Calculated properties

When a substitutional zinc impurity at the carbon site (ZnC) in 4H-SiC (No. 186) (4H polytype, hexagonal (h) C site, charge -1, 1 unpaired electron, no free-carrier scattering, 1e20 defects/cm³, averaged over directions) is calculated with PBEsol (partly with r²SCAN force constants) + T-matrix and Boltzmann transport (remark: the same calculation in r2SCAN missed its lab check on dopants that give free carriers; the defect's scattering is probably a little low; leaves out scattering by the defect's spin or reorientation; rough, as its electronic state depends on the k-points; sensitive to a small gap between the defect's levels), the phononic thermal conductivity kph at 200 K is 157 W m⁻¹ K⁻¹, the phononic thermal conductivity kph at 400 K is 85.5 W m⁻¹ K⁻¹ and the phononic thermal conductivity kph at 600 K is 63.4 W m⁻¹ K⁻¹.
When bromine at a substitutional site (BrC) in cubic diamond (C) (charge +1, no free-carrier scattering, 1e20 defects/cm³) is calculated with HSE06 (partly with r²SCAN force constants) + T-matrix and Boltzmann transport (remark: the same calculation in r2SCAN missed its lab check on dopants that give free carriers; from a small supercell, whose images affect the defect strongly; the force constants are rough), the phononic thermal conductivity kph at 200 K is 712 W m⁻¹ K⁻¹, the phononic thermal conductivity kph at 400 K is 404 W m⁻¹ K⁻¹ and the phononic thermal conductivity kph at 600 K is 375 W m⁻¹ K⁻¹.
When a substitutional antimony impurity at the gallium site (SbGa) in beta-Ga2O3 (No. 12) (octahedral Ga site, charge +2, no free-carrier scattering, 1e20 defects/cm³, averaged over directions) is calculated with PBEsol (partly with r²SCAN force constants) + T-matrix and Boltzmann transport (remark: the same calculation in r2SCAN missed its lab check on dopants that give free carriers; the defect's scattering is probably a little low), the phononic thermal conductivity kph at 200 K is 24.6 W m⁻¹ K⁻¹, the phononic thermal conductivity kph at 400 K is 11.4 W m⁻¹ K⁻¹ and the phononic thermal conductivity kph at 600 K is 7.52 W m⁻¹ K⁻¹.
We ran r²SCAN + T-matrix and Boltzmann transport on a substitutional arsenic impurity at the phosphorus site (AsP) in InP (neutral, 1e20 defects/cm³) (remark: this method missed its lab check) and found that its phononic thermal conductivity kph at 200 K is 63.0 W m⁻¹ K⁻¹, its phononic thermal conductivity kph at 400 K is 31.2 W m⁻¹ K⁻¹ and its phononic thermal conductivity kph at 600 K is 19.5 W m⁻¹ K⁻¹.
We ran HSE06 (partly with r²SCAN force constants) + T-matrix and Boltzmann transport on a substitutional tin impurity at the gallium site (SnGa) in GaInZnO4 (No. 160) (ordered model, charge +1, no free-carrier scattering, 1e20 defects/cm³, averaged over directions) (remark: the same calculation in r2SCAN missed its lab check on dopants that give free carriers; the defect's scattering is probably a little low; the real, disordered material conducts heat much less well) and found that its phononic thermal conductivity kph at 200 K is 40.5 W m⁻¹ K⁻¹, its phononic thermal conductivity kph at 400 K is 16.9 W m⁻¹ K⁻¹ and its phononic thermal conductivity kph at 600 K is 10.7 W m⁻¹ K⁻¹.
When Co on Al's site in zinc-blende AlAs (F-43m) (charge -1, 3 unpaired electrons, no free-carrier scattering, 1e20 defects/cm³) is calculated with PBEsol (partly with r²SCAN force constants) + T-matrix and Boltzmann transport (remark: the same calculation in r2SCAN missed its lab check on dopants that give free carriers; the defect's scattering is probably a little low; leaves out scattering by the defect's spin or reorientation), the phononic thermal conductivity kph at 200 K is 76.4 W m⁻¹ K⁻¹, the phononic thermal conductivity kph at 400 K is 38.0 W m⁻¹ K⁻¹ and the phononic thermal conductivity kph at 600 K is 24.3 W m⁻¹ K⁻¹.
When Br on Si's site in diamond cubic Si (Fd-3m) (charge +1, no free-carrier scattering, 1e20 defects/cm³) is calculated with PBEsol (partly with r²SCAN force constants) + T-matrix and Boltzmann transport (remark: the same calculation in r2SCAN missed its lab check on dopants that give free carriers; rough, as its electronic state depends on the k-points), the phononic thermal conductivity kph at 200 K is 73.1 W m⁻¹ K⁻¹, the phononic thermal conductivity kph at 400 K is 42.0 W m⁻¹ K⁻¹ and the phononic thermal conductivity kph at 600 K is 30.3 W m⁻¹ K⁻¹.
When Se on Ge's site in diamond-cubic Ge (Fd-3m) (neutral, 1e20 defects/cm³) is calculated with r²SCAN + T-matrix and Boltzmann transport (remark: this method missed its lab check; rough, as its electronic state depends on the k-points; sensitive to a small gap between the defect's levels), the phononic thermal conductivity kph at 200 K is 48.5 W m⁻¹ K⁻¹, the phononic thermal conductivity kph at 400 K is 28.3 W m⁻¹ K⁻¹ and the phononic thermal conductivity kph at 600 K is 20.1 W m⁻¹ K⁻¹.